Computed values

Within r²SCAN+rVV10, C2H4AgN5O5 (space group Cc) is found to have an elastic constant (C44) of 7.0 GPa, an elastic constant (C55) of 11.5 GPa, an elastic constant (C66) of 7.3 GPa, an elastic constant (C15) of -6.1 GPa, an elastic constant (C25) of -0.8 GPa and an elastic constant (C35) of -0.6 GPa.

ScAu2Zn (space group P4/mmm) was studied in DFT (r2SCAN), where its resistivity times mean free path along worst axis equals 12.6 ×10⁻¹⁶ Ω m².

Within DFT (r2SCAN), Al$_{2}$ZnRh$_{4}$Fe (space group P4/mmm, tetragonal) is found to have a formation energy of -0.80 eV/atom.

Ru$_{5}$Sc$_{3}$Si$_{2}$ (space group P4/mbm, tetragonal) was studied in DFT (r2SCAN), where its bulk modulus equals 176 GPa.

Rh$_{5}$NpCaP$_{2}$ (space group P4/mmm, tetragonal) was studied in DFT (r2SCAN), where its sizes of spin moments (with spin-orbit coupling, Np) equals 2.62 μB.

Within DFT (r2SCAN), Sn$_{3}$GaPt$_{4}$Y$_{2}$ (space group P$\bar{4}$m2, tetragonal) is found to have a colour CIELAB (L*) of 72, a colour CIELAB (a*) of 1, a colour CIELAB (b*) of 5 and a colour CIELAB (C*) of 5.

UAu2 (space group P6/mmm) was studied in DFT (r2SCAN), where its unscreened plasma energy of free electrons equals 2.85 eV, its lowest plasmon equals 13.41 eV, its plasmonic quality −ε1/ε2 at 633 nm equals 0.04, its sunlight absorbed by an opaque piece equals 41 %, its daylight through a 10 nm film equals 22 % and its mean interband ε2 from 800 to 2500 nm equals 48.

C19H13N (space group C2/c) was studied in r²SCAN+rVV10, where its hole mass (at 3° from a) equals 3.0 m_e, its hole mass (along b) equals 17 m_e and its hole mass (at 3° from the normal to the ab plane) equals 18 m_e.

Within DFT (r2SCAN), Mg$_{6}$Y$_{3}$Ca (space group P2$_{1}$/m, monoclinic) is found to have an elastic constant (C46) of 12.9 GPa.

Zr6MnGe2 (space group P-62m) was studied in DFT (r2SCAN), where its nearest neighbours (Zr–Mn) equals 2.65 Å and its nearest neighbours (Zr–Ge) equals 2.86 Å.

Within r²SCAN+rVV10, CdSb$_{2}$Se$_{4}$ (space group C2/m, monoclinic) is found to have a mean Bader basin volume (Cd) of 17.7 Å³, a mean Bader basin volume (Sb) of 23.7 Å³ and a mean Bader basin volume (Se) of 33.0 Å³.

ThZnN$_{2}$ (space group R$\bar{3}$m, rhombohedral) was studied in DFT (r2SCAN), where its electrons per atom (filled shells, N 2p) equals 4.2 and its band centre from the valence band top (filled shells, N 2p) equals -1.84 eV.